| Formula | System | Theory | Remark | Result |
|---|---|---|---|---|
| amorphous multicomponent oxide with In, Ga and Zn cations in a mole ratio of 2:1:2 | Zn atom (bonded to 5 O; 3.69 Å from the defect) at an O vacancy (charge 0; the missing O was bonded to 1 Ga and 3 Zn; nearest metals Zn at 1.2 Å, Ga at 1.9 Å, Zn at 2.3 Å, Zn at 2.6 Å and Zn at 3.6 Å) | r2SCAN | such values missed their lab check; a learned potential made the glass | ⁶⁷Zn quadrupolar coupling constant C_Q 4.0 MHz; quadrupolar asymmetry 0.30 |
| non-crystalline In-Zn oxide of metal composition In:Zn = 2:1 | Zn atom (bonded to 4 O; 3.89 Å from the defect) at an O vacancy with one H 3.3 Å away (charge -1; as H on metal; the missing O was bonded to 3 In and 1 Zn; the metals nearest to the vacant site are In at 1.8 Å, In at 1.9 Å, In at 2.0 Å, In at 3.4 Å and In at 3.5 Å) | LAK on r²SCAN geometries | such values missed their lab check; a learned potential made the glass; metals trap two of the electrons, and in HSE06 such forms are almost never as stable as charge +1 | ⁶⁷Zn quadrupolar coupling constant C_Q -21.1 MHz |
| non-crystalline Ga-Zn oxide of metal composition Ga:Zn = 1:2 | Zn atom (bonded to 4 O; 2.55 Å from the defect) at interstitial H (charge +1; as a hydroxyl; nearest metals Zn at 2.3 Å, Zn at 2.4 Å, Ga at 2.5 Å, Zn at 2.5 Å and Zn at 2.5 Å) | r2SCAN | such values missed their lab check; a learned potential made the glass; the sign means little, as η is near 1 | ⁶⁷Zn quadrupolar coupling constant C_Q 15.5 MHz; quadrupolar asymmetry 0.93 |
| non-crystalline Ga-Zn oxide of metal composition Ga:Zn = 5:1 | Zn atom (bonded to 6 O at 1.95 to 2.39 Å), quenched, defect-free, sample ID 5 | r²SCAN with semicore states | such values missed their lab check; a learned potential made the glass | ⁶⁷Zn quadrupolar coupling constant C_Q 13.2 MHz |
| non-crystalline In-Zn oxide of metal composition In:Zn = 1:1 | Zn atom (bonded to 4 O at 2.00 to 2.08 Å), quenched, defect-free, sample ID 6 | LAK on r²SCAN geometries | such values missed their lab check; a learned potential made the glass | ⁶⁷Zn quadrupolar coupling constant C_Q 25.6 MHz |
| amorphous Ga-Zn oxide (Ga:Zn = 1:1) | Zn atom (neighbours O at 1.92, 1.95 and 1.97 Å; H at 1.63 Å; nearest metal Ga at 3.09 Å; 1.63 Å from the defect) at an O vacancy holding one H (charge -1; as H on metal; the missing O was bonded to 1 Ga and 3 Zn; nearest metals Zn at 1.7 Å, Zn at 1.9 Å, Ga at 2.2 Å, Zn at 2.6 Å and Ga at 3.2 Å) | r2SCAN | such values missed their lab check; a learned potential made the glass; metals trap two of the electrons | ⁶⁷Zn quadrupolar coupling constant C_Q -16.6 MHz; quadrupolar asymmetry 0.30 |
| amorphous multicomponent oxide with In, Ga and Zn cations in a mole ratio of 3:1:2 | Zn atom (with a share of the trapped electrons; neighbours O at 2.05, 2.11, 2.11 and 2.33 Å; nearest metal Ga at 2.41 Å; 5.27 Å from the defect) at interstitial H (charge -1; as a hydroxyl; nearest metals Ga at 2.3 Å, In at 2.6 Å, In at 2.8 Å, In at 2.8 Å and Ga at 3.0 Å) | HSE06 on r²SCAN geometries | such values missed their lab check; a learned potential made the glass; it may ionize in a larger cell; metals trap two of the electrons, and in HSE06 such forms are almost never as stable as charge +1 | ⁶⁷Zn quadrupolar coupling constant C_Q -12.3 MHz; quadrupolar asymmetry 0.41 |
| amorphous multicomponent oxide with In, Ga and Zn cations in a mole ratio of 2:1:3 | Zn atom (bonded to 4 O at 1.95 to 2.04 Å), quenched, defect-free, sample ID 6 | r²SCAN with semicore states | such values missed their lab check; a learned potential made the glass | ⁶⁷Zn quadrupolar coupling constant C_Q 20.6 MHz |
| amorphous multicomponent oxide with In, Ga and Zn cations in a mole ratio of 1:3:6 | Zn atom (bonded to 4 O; 3.86 Å from the defect) at an O vacancy holding one H (charge -1; as H on metal; the missing O was bonded to 2 Ga and 2 Zn; nearest metals Zn at 1.8 Å, Zn at 2.2 Å, Ga at 2.7 Å, Ga at 3.1 Å and Ga at 3.4 Å) | r2SCAN | such values missed their lab check; a learned potential made the glass; it may ionize in a larger cell; metals trap two of the electrons, and in HSE06 such forms are almost never as stable as charge +1 | ⁶⁷Zn quadrupolar coupling constant C_Q -27.1 MHz; quadrupolar asymmetry 0.82 |
| amorphous multicomponent oxide with In, Ga and Zn cations in a mole ratio of 3:1:1 | Zn atom (bonded to 4 O at 2.00 to 2.07 Å), quenched, defect-free, sample ID 5 | LAK on r²SCAN geometries | such values missed their lab check; a learned potential made the glass | ⁶⁷Zn quadrupolar coupling constant C_Q 9.4 MHz |
| amorphous Ga-Zn oxide (Ga:Zn = 1:5) | Zn atom (bonded to 4 O; 2.35 Å from the defect) at interstitial H (charge -1; as a hydroxyl; nearest metals Zn at 2.3 Å, Zn at 2.5 Å, Zn at 2.8 Å, Zn at 3.0 Å and Zn at 3.4 Å) | LAK on r²SCAN geometries | such values missed their lab check; a learned potential made the glass; metals trap two of the electrons, and in HSE06 such forms are almost never as stable as charge +1; includes a lasting rearrangement of the glass | ⁶⁷Zn quadrupolar coupling constant C_Q 32.3 MHz |
| amorphous multicomponent oxide with In, Ga and Zn cations in a mole ratio of 1:4:1 | Zn atom (bonded to 4 O at 1.94 to 2.03 Å), quenched, defect-free, sample ID 6 | LAK on r²SCAN geometries | such values missed their lab check; a learned potential made the glass | ⁶⁷Zn quadrupolar coupling constant C_Q -18.8 MHz |
| amorphous multicomponent oxide with In, Ga and Zn cations in a mole ratio of 2:3:1 | Zn atom (bonded to 5 O at 1.93 to 2.20 Å), quenched, defect-free, sample ID 5 | r²SCAN with semicore states | such values missed their lab check; a learned potential made the glass | ⁶⁷Zn quadrupolar coupling constant C_Q -21.8 MHz |
| amorphous multicomponent oxide with In, Ga and Zn cations in a mole ratio of 1:1:4 | Zn atom (bonded to 4 O; 2.48 Å from the defect) (the lower in coupling of 2 such) at interstitial H (charge -1; as a hydroxyl; nearest metals Zn at 2.5 Å, Zn at 2.5 Å, Zn at 2.5 Å, Zn at 2.8 Å and Ga at 3.2 Å) | r2SCAN | such values missed their lab check; a learned potential made the glass; it may ionize in a larger cell; metals trap two of the electrons, and in HSE06 such forms are almost never as stable as charge +1 | ⁶⁷Zn quadrupolar coupling constant C_Q -16.0 MHz; quadrupolar asymmetry 0.65 |
| amorphous multicomponent oxide with In, Ga and Zn cations in a mole ratio of 5:1:6 | Zn atom (bonded to 4 O at 1.94 to 1.99 Å) (the higher in coupling of 2 such), quenched, defect-free, sample ID 7 | LAK on r²SCAN geometries | such values missed their lab check; a learned potential made the glass | ⁶⁷Zn quadrupolar coupling constant C_Q 20.8 MHz |
| amorphous multicomponent oxide with In, Ga and Zn cations in a mole ratio of 2:1:1 | Zn atom (bonded to 4 O at 1.87 to 2.07 Å), quenched, defect-free, sample ID 8 | r²SCAN with semicore states | such values missed their lab check; a learned potential made the glass | ⁶⁷Zn quadrupolar coupling constant C_Q -30.0 MHz |
| amorphous multicomponent oxide with In, Ga and Zn cations in a mole ratio of 1:2:1 | Zn atom (bonded to 4 O at 1.94 to 2.01 Å), quenched, defect-free, sample ID 5 | r²SCAN with semicore states | such values missed their lab check; a learned potential made the glass; the sign means little, as η is near 1 | ⁶⁷Zn quadrupolar coupling constant C_Q -17.6 MHz |
| amorphous In-Ga-Zn oxide (In:Ga:Zn = 1:3:2) | Zn atom (bonded to 3 O; to 4 O without the defect; 1.55 Å from the defect) at an O vacancy (charge 0; the missing O was bonded to 2 Ga and 2 Zn; nearest metals Zn at 1.5 Å, Ga at 1.5 Å, Zn at 2.3 Å, Ga at 2.3 Å and Ga at 3.5 Å) | HSE06 on r²SCAN geometries | such values missed their lab check; a learned potential made the glass; the sign means little, as η is near 1 | ⁶⁷Zn quadrupolar coupling constant C_Q 19.9 MHz |
| non-crystalline Ga-Zn oxide of metal composition Ga:Zn = 2:1 | Zn atom (bonded to 6 O; 3.82 Å from the defect) at interstitial H (charge -1; as H on metal; nearest metals Ga at 1.7 Å, Zn at 1.8 Å, Ga at 2.2 Å, Zn at 3.0 Å and Ga at 3.1 Å) | LAK on r²SCAN geometries | such values missed their lab check; a learned potential made the glass; usually not the lowest form at this charge | ⁶⁷Zn quadrupolar coupling constant C_Q 9.4 MHz |
| amorphous In-Zn oxide (In:Zn = 1:2) | Zn atom (bonded to 4 O; 3.17 Å from the defect) at interstitial H (charge -1; as H on metal; nearest metals Zn at 1.9 Å, In at 1.9 Å, Zn at 1.9 Å, Zn at 3.2 Å and Zn at 3.2 Å) | LAK on r²SCAN geometries | such values missed their lab check; a learned potential made the glass; usually not the lowest form at this charge; includes a lasting rearrangement of the glass | ⁶⁷Zn quadrupolar coupling constant C_Q 19.5 MHz |
| amorphous In-Zn oxide (In:Zn = 1:3) | Zn atom (bonded to 4 O; 3.86 Å from the defect) at interstitial H (charge +1; as a hydroxyl; nearest metals Zn at 2.3 Å, Zn at 2.5 Å, In at 2.8 Å, In at 2.8 Å and In at 3.0 Å) | LAK on r²SCAN geometries | such values missed their lab check; a learned potential made the glass; includes a lasting rearrangement of the glass | ⁶⁷Zn quadrupolar coupling constant C_Q 41.0 MHz |
| non-crystalline In-Zn oxide of metal composition In:Zn = 1:5 | Zn atom (bonded to 4 O; 3.48 Å from the defect) at an O vacancy (charge 0; the missing O was bonded to 4 Zn; nearest metals Zn at 1.7 Å, Zn at 1.8 Å, Zn at 1.9 Å, Zn at 2.1 Å and Zn at 3.2 Å) | r2SCAN | such values missed their lab check; a learned potential made the glass; it may ionize in a larger cell | ⁶⁷Zn quadrupolar coupling constant C_Q -15.9 MHz; quadrupolar asymmetry 0.56 |
| amorphous multicomponent oxide with In, Ga and Zn cations in a mole ratio of 3:2:1 | Zn atom (bonded to 5 O at 2.02 to 2.21 Å), quenched, defect-free, sample ID 5 | LAK on r²SCAN geometries | such values missed their lab check; a learned potential made the glass | ⁶⁷Zn quadrupolar coupling constant C_Q 20.6 MHz |